First-principles data

We ran PBE0 on the V_{Sn}⁰ defect (3-fold site) in Al2Ba3Sn3 (space group P21/m) (simulation box of 32 atoms) and found that its computed ε(lowest unoccupied) − ε(highest occupied) is 0.146 eV. We ran GGA-PBEsol on the N_{O} defect in B2O6RaSn (space group R-3) (substituted fraction x = 1/18) and found that its computed ε(lowest unoccupied) − ε(highest occupied) is 1.175 eV. We ran PBE0-1/3 on the Br_{Se} defect in Mg4SeTe3 (space group R3m) (substituted fraction x = 1/4) and found that its computed ε(lowest unoccupied) − ε(highest occupied) is 0.000 eV. We ran HSE on P substituting for O (next to 2 Pt and 1 Ti) in TiPtO4 (space group I41md) (1 in 24) and found that its computed ε(lowest unoccupied) − ε(highest occupied) is 0.983 eV, its cell spin magnetic moment is 1 Bohr magnetons and its largest local spin magnetic moment μ_spin is 0.387 Bohr magnetons. When the Br_{Se} defect (site 1 of 2) in Hg2S3Se2Zn3 (space group R3m) (substituted fraction x = 1/8) is calculated with GGA-PBEsol, the computed ε(lowest unoccupied) − ε(highest occupied) is 0.000 eV. When the Cu_{Zn} defect in O5SiZn2 (space group Cm) (substituted fraction x = 1/8) is calculated with r²SCAN, the computed ε(lowest unoccupied) − ε(highest occupied) is 0.965 eV. When HgCrF6 (space group R-3) is calculated with HSE, the computed ε(lowest unoccupied) − ε(highest occupied) is 2.888 eV and the largest local spin magnetic moment μ_spin is 1.933 Bohr magnetons. We ran mBEEF on the Sb_{In}⁰ defect in BiIn2Sb (space group P-4m2) (simulation box of 32 atoms) and found that its computed ε(lowest unoccupied) − ε(highest occupied) is 0.000 eV. We ran GAM on the Mo_{Cu} defect in delafossite copper indium oxide (space group R-3m) (substituted fraction x = 1/7) and found that its computed ε(lowest unoccupied) − ε(highest occupied) is 0.000 eV. We ran r2SCAN+D3(BJ) on the Se_{Te}⁰ defect (site 4 of 4) in In8SSe3Te4 (space group P3m1) (simulation box of 48 atoms) and found that its computed ε(lowest unoccupied) − ε(highest occupied) is 0.187 eV. We ran GW (G0W0 from r2SCAN) on the H_{i}⁰ defect in FeNa4O3 (space group Cc) (simulation box of 48 atoms) and found that its computed ε(lowest unoccupied) − ε(highest occupied) is 1.220 eV. When Al7GaN4P4 (space group Cm) is calculated with GGA-PBEsol, the computed ε(lowest unoccupied) − ε(highest occupied) is 0.000 eV.